First-principles data

| formula | case | method | remark | smallest bond length d(W–W) [Å] | longest W–W bond [Å] | W–C(ads) bond length [Å] |
|---|---|---|---|---|---|---|
| clean (110) surface of tungsten | surface W atom (bonded to 10 W, and to C of the adsorbate; level with the adsorbate-free surface's top heavy atom; one of 3 alike) beside the adsorbed product of the step AlMe* → Al* + Me* (earlier: AlMe3 monomer dissociates at its bond to Me, then the fragment gives Me to the face), adsorbate coverage of 0.88 per nm² | r²SCAN+rVV10 | the product may have lower forms | 2.68 | 3.18 | 2.27 |